Computed values

Calculations on a (0 1 1)-oriented LuGa2 surface [#74] (Ga-terminated, with Ga and Lu beneath) with r2SCAN yield a scalar surface stress ½ Tr f (positive if tensile) of 0.8 N/m.
With r2SCAN, we obtain for a (0001)-oriented Ca2LaAg2Al7 surface [#166] (terminated by a half layer of Al, with Ca beneath) a scalar surface stress ½ Tr f (positive if tensile) of 1.4 N/m.
Calculations on a (0 0 1)-oriented BaMn4O8 surface [#87] (BaMn4O8-terminated, with BaMn4O8 beneath) with r2SCAN yield a scalar surface stress ½ Tr f (positive if tensile) of -0.8 N/m.
With r2SCAN, we obtain for a (1 0 1)-oriented Ba2ScO4 surface [#139] (terminated by a half layer of O, with Ba beneath) a scalar surface stress ½ Tr f (positive if tensile) of -0.1 N/m.
Calculations on a (2 0 1)-oriented Mo2FeB2 surface [#127] (B-terminated, with Mo beneath) with r2SCAN yield a scalar surface stress ½ Tr f (positive if tensile) of 3.8 N/m.
Calculations on the (111) surface of κ-Co3AlC [Pm-3m] (ending in half a plane of C over Co3Al) with r2SCAN yield a scalar surface stress ½ Tr f (positive if tensile) of 2.2 N/m.
Calculations on a (11-21)-oriented Co3N surface [#182] (terminated by a half layer of N, with 3 Co beneath) with r2SCAN yield a scalar surface stress ½ Tr f (positive if tensile) of 1.6 N/m.
Calculations on the (001) surface of CaP4 [P21/c] (ending in half a plane of Ca over P) with r2SCAN yield a scalar surface stress ½ Tr f (positive if tensile) of 0.8 N/m.
With r2SCAN, we obtain for a (1 1 0)-oriented Bi2FeSbO8 surface [#65] (terminated by a half layer of Bi, with 2 O beneath) a scalar surface stress ½ Tr f (positive if tensile) of 1.8 N/m.
With r2SCAN, we obtain for the (1 0 0) facet of naldrettite (Pd2Sb) (Pd2Sb-terminated, with Pd2Sb beneath) a scalar surface stress ½ Tr f (positive if tensile) of -0.2 N/m.
With r2SCAN, we obtain for the (100) surface of TlCu4Se3 [P4/mmm] (ending in half a plane of Cu2Se2 over TlCu2Se) a scalar surface stress ½ Tr f (positive if tensile) of 0.0 N/m.
With r2SCAN, we obtain for a (0 1 0)-oriented monoclinic CoGe surface (CoGe-terminated, with CoGe beneath) a scalar surface stress ½ Tr f (positive if tensile) of 2.2 N/m.
Calculations on a (10-10)-oriented MgZr2C surface [#194] (terminated by Mg (out of MgZr2), with 2 Zr (out of MgZr2) and 2 C beneath) with r2SCAN yield a scalar surface stress ½ Tr f (positive if tensile) of 1.1 N/m.
With r2SCAN, we obtain for the (0001) facet of akimotoite (MgSiO3) (Mg-terminated, with 3 O beneath) a scalar surface stress ½ Tr f (positive if tensile) of -2.0 N/m.
Calculations on a (0 0 1)-oriented Pt6Si5 surface [#11] (Pt-terminated, with PtSi beneath) with r2SCAN yield a scalar surface stress ½ Tr f (positive if tensile) of 1.6 N/m.
With r2SCAN, we obtain for a (1 0 -1)-oriented MoAs2 surface [#12] (As-terminated, with As and Mo beneath) a scalar surface stress ½ Tr f (positive if tensile) of 2.2 N/m.